{"formula": "HfZrO4", "sg": "Cmmm", "case": "Pt on Hf's site", "xc": "DD-RSH-CAM", "highest stable charge [e]": 2, "lowest stable charge [e]": -4}
{"formula": "Ga3AlP4", "sg": "P-43m", "case": "Rh on Ga's site, an ordered alloy", "xc": "r2SCAN with HSE06 band edges", "remark": "a charge may not be stable", "highest stable charge [e]": 2, "lowest stable charge [e]": -2}
{"formula": "InAlP2", "sg": "P-4m2", "case": "interstitial Fe", "xc": "r2SCAN with HSE06 band edges", "remark": "a lower state may be missing; a charge may not be stable", "highest stable charge [e]": 3}
{"formula": "rhombohedral bismuth triselenide", "sg": "R-3m", "case": "Mo_i defect", "xc": "r2SCAN+rVV10 with HSE06 band edges", "remark": "a lower state may be missing; a further charge may be stable; this method missed its lab check", "highest stable charge [e]": 3, "lowest stable charge [e]": 2}
{"formula": "Ge4SeS3", "sg": "P-1", "case": "interstitial Au, an ordered alloy", "xc": "HSE06", "remark": "a lower state may be missing; this method missed its lab check", "highest stable charge [e]": 1, "lowest stable charge [e]": -1}
{"formula": "ordered Ga0.875Al0.125As", "sg": "F-43m", "case": "Mg_Ga defect, ordered alloy, 24g Wyckoff site, 4-fold As coordination, average bond length 2.46 Å", "xc": "r2SCAN with HSE06 band edges", "remark": "this method missed its lab check", "highest stable charge [e]": 0.00, "lowest stable charge [e]": -1}
{"formula": "ordered GeSe0.75S0.25", "sg": "P-1", "case": "Cd_Ge defect, ordered alloy, host site 2i (neighbors: 1 × S, 2 × Se, ⟨d⟩ = 2.53 Å)", "xc": "HSE06", "remark": "a charge may not be stable; a further charge may be stable", "highest stable charge [e]": 0.00, "lowest stable charge [e]": -2}
{"formula": "rock-salt PbSe", "sg": "Fm-3m", "case": "interstitial Ag", "xc": "HSE06", "remark": "a lower state may be missing; this method missed its lab check", "highest stable charge [e]": 1, "lowest stable charge [e]": 0.00}
{"formula": "ordered In0.25Al0.75As", "sg": "P-43m", "case": "W_Al defect, ordered alloy", "xc": "HSE06", "remark": "a charge may not be stable", "highest stable charge [e]": 2}
{"formula": "cubic Sc2O3", "sg": "Ia-3", "case": "interstitial Mo", "xc": "r2SCAN with HSE06 band edges", "remark": "a lower state may be missing; a further charge may be stable", "highest stable charge [e]": 6, "lowest stable charge [e]": 0.00}
{"formula": "ordered ZnSe0.25S0.75", "sg": "P-43m", "case": "Pt_Zn defect, ordered alloy", "xc": "DD-RSH-CAM", "remark": "a charge may not be stable; a further charge may be stable", "highest stable charge [e]": 2}
{"formula": "luzonite-type Ga0.75Al0.25As", "case": "Pt_Ga defect, ordered alloy", "xc": "DD-RSH-CAM", "highest stable charge [e]": 1, "lowest stable charge [e]": -2}
{"formula": "rhombohedral barium titanium oxide", "sg": "R3m", "case": "W_Ti defect", "xc": "r2SCAN with HSE06 band edges", "remark": "a further charge may be stable", "highest stable charge [e]": 2, "lowest stable charge [e]": 0.00}
{"formula": "Al7BN8", "sg": "Cm", "case": "Ni_i defect, ordered alloy", "xc": "HSE06", "remark": "a lower state may be missing; a further charge may be stable; this method missed its lab check", "highest stable charge [e]": 2}